Simulation summary

According to r2SCAN, an O atom (bonded to 2 Ga and 1 Zn; 3.13 Å from the defect) at an O vacancy (charge 0; the missing O was bonded to 2 In and 1 Ga; nearest metals Ga at 1.9 Å, In at 1.9 Å, In at 2.4 Å, Zn at 3.3 Å and Zn at 3.4 Å) in low-density a-InGaZnO<sub>4</sub> (ρ = 4.75 g/cm³) (remark: not checked against measurements; a learned potential made the glass; the structure isn't a minimum in HSE06; with the core hole its sign may differ) has a ΔE<sub>B</sub>(O 1s, initial state) with respect to the pristine-film O average of 0.17 eV and a defect-induced initial-state shift in the O 1s binding energy of the same atom of -0.45 eV.